Task: estimate the r2SCAN result for a Ga atom (bonded to 4 O; 3.99 Å from the defect) at interstitial H (charge -1; as H on metal; nearest metals In at 1.7 Å, Ga at 1.9 Å, Ga at 2.9 Å, In at 3.4 Å and In at 3.5 Å) in non-crystalline InGaZnO4 (remark: such values missed their lab check; a learned potential made the glass; usually not the lowest form at this charge).
Answer: ⁷¹Ga QCC (C_Q) 9.5 MHz and EFG asymmetry parameter η 0.79